DFT results

1. Rh2Pt9Au (P4/mmm), neutral Au_Pt defect (site 3 of 4), calculated in a cell of 24 atoms: DFT (r2SCAN) density of states N(E) averaged over approximately EF ± 0.4 eV 1.411 states/eV per atom
2. cubic perovskite strontium ferrate(IV) (Pm-3m), Mg_Sr defect, substituted fraction x = 1/7: r2SCAN+rVV10 density of states N(E) averaged over approximately EF ± 0.4 eV 0.167 states/eV per atom, electron spin polarization in an energy window around EF 11.47 %, net spin magnetic moment per cell 27.46 Bohr magnetons, maximum atom-resolved spin moment 3.320 Bohr magnetons
3. La2FeZnC (P4/mmm): DFT (PBEsol) E_f -0.19 eV atom⁻¹
4. Y3ZrRh4 (P4/mmm), Hf_Y defect (14-fold site), substituted fraction x = 1/12: r2SCAN+rVV10+SOC density of states N(E) averaged over approximately EF ± 0.4 eV 0.586 states/eV per atom
5. Gd2SCl4 (C2/c), (001) surface, 10.3 Å film: DFT (PBEsol) CBM depth below vacuum 5.81 eV
6. Ti4NiZn(110) surface (P4/mmm), 8.4-Å-thick slab: DFT (r2SCAN) E_surf 1.93 J/m^2
7. CdZn4S2Te3(010) surface (Cm), 6.2-Å-thick slab: HISS CBM depth below vacuum 3.27 eV
8. CsTlBr4 (P212121), Se substituting for Br (site 1 of 4), 6.25% Se: DFT (LDA) (remark: doubtful) net spin magnetic moment per cell 0.333 Bohr magnetons, maximum atom-resolved spin moment 0.099 Bohr magnetons
9. hexagonal iron monogermanide(10-11) surface, 4.8-Å-thick slab: HSE12s total magnetic moment per atom 1.39 μB per atom
10. LaPdGa2Si(010) surface (Imm2), 12.6-Å-thick slab: DFT (r2SCAN) density of states N(E) averaged over approximately EF ± 0.2 eV 0.381 states/eV per atom
11. LiBa2Sr2Bi3O12 (Fmmm): DFT (PBEsol) (remark: doubtful: the cell and its end members may not have kept one structure) energy of mixing ΔE_mix (reference states: LiBa4Bi3O12 and LiSr4Bi3O12, both in space group Im-3m) 0.495 meV atom⁻¹
12. CaP4 (P21/c), (010) surface, 7.7 Å film: HISS CBM depth below vacuum 3.37 eV
13. MgYPd5As2 (P4/mmm): DFT (r2SCAN) elastic constant C33 172.8 GPa, elastic constant C44 31.16 GPa, Voigt-Reuss-Hill Poisson ratio ν_VRH 0.383, longitudinal wave speed cL in a polycrystal 4.480 km s⁻¹, polycrystalline shear wave velocity 1.948 km s⁻¹, θD^el 255.0 K
14. trigonal caesium antimony chloride (P-3m1), Hg_Sb defect, substituted fraction x = 1/4: hybrid DFT (HSE06) (remark: doubtful: the k-mesh, or the interpolation on it, may be too coarse) theoretical energy of the lowest unoccupied state relative to the highest occupied state 0.170 eV, net spin magnetic moment per cell 1 Bohr magnetons, maximum atom-resolved spin moment 0.183 Bohr magnetons
15. Co2NiCuAl4 (Amm2): DFT (r2SCAN) lattice parameter a 4.080 Å, unit-cell parameter b 5.624 Å, length of lattice vector c 8.210 Å
16. Cs2TlSb(100) surface (Imm2), 9.2-Å-thick slab: DFT (PBEsol) valence band maximum below the vacuum level 1.95 eV
17. MgCo (Fd-3m): DFT (LDA) density of states N(E) averaged over approximately EF ± 0.4 eV 1.105 states/eV per atom, electron spin polarization in an energy window around EF -37.46 %, maximum atom-resolved spin moment 1.334 Bohr magnetons
18. Cs2LuAgBr6 (Fm-3m), neutral O interstitial, 30-atom cell, from the pure elements: DFT (r2SCAN) energy of formation 0.41 eV
19. NiCo2Ge2 (Pmma), As_Ge defect (9-fold site), substituted fraction x = 1/12: SCAN+rVV10 density of states N(E) averaged over approximately EF ± 0.4 eV 0.627 states/eV per atom
20. Rb2NiCl5(100) surface (I4mm), 7.0-Å-thick slab: vdW-DF2 valence band maximum below the vacuum level 6.69 eV
21. K2Cu2GeS4 (P2/c), Si substituting for Ge, 1 in 4: revTPSS (remark: doubtful: it includes the strain energy of another functional's geometry) substitution energy -0.99 eV
22. HfZr4C5 (C2/m), neutral V_C defect (site 3 of 3), calculated in a cell of 30 atoms: r2SCAN+SOC density of states N(E) averaged over approximately EF ± 0.4 eV 0.138 states/eV per atom
23. SrCa2Zn9 (C2/m), Ta_Ca defect, substituted fraction x = 1/6: r2SCAN+D3(BJ)-ATM density of states N(E) averaged over approximately EF ± 0.4 eV 0.434 states/eV per atom
24. Bi3AsSe3(010) surface (P21/m), 4.2-Å-thick slab: HSE12s valence band maximum below the vacuum level 5.54 eV